Calculated properties

We ran r2SCAN+rVV10 on the reaction O-H* + Ru(tmm)(CO)3 → O-Ru(CO)3(tmm·H)* (Ru(tmm)(CO)3 = tricarbonyl(trimethylenemethane)ruthenium) at a full inhibitor layer of 1,3-dimethylimidazol-2-ylidene (bound by IMe + H* → C5H9N2*; 0.7 per nm²) on amorphous SiO2 with 4.1×10¹⁴ OH/cm² (1.45 nm² cell) (remark: one patch of a glass that a learned potential made; the slab has a lower form) and found that its Bader charge of the reacting O atom at the transition state is -1.46 e, its Bader charge of the reacting H atom at the transition state is 0.56 e, its Bader charge of the reacting Ru atom at the transition state is 0.98 e and its Bader charge of the reacting C atom at the transition state is -0.19 e.